DFT results

r2SCAN run on Sc8Ge3BiTe4 (R-3m) finished: interband contribution to ε2 at 3 eV = 12, interband contribution to ε2 at 5 eV = 7.7
r2SCAN+U run on NiAlF5 (Immm) finished: principal component of the electric field gradient at the nickel site = -8.94 ×10²¹ V/m², electric field gradient asymmetry η at the nickel nucleus = 0.04, magnitude of the Ni quadrupole coupling constant = 35.0 MHz, position of the highest-frequency peak in the nickel NQR spectrum = 17.5 MHz, principal component of the electric field gradient at the aluminum site = -0.54 ×10²¹ V/m², electric field gradient asymmetry η at the aluminum nucleus = 0.95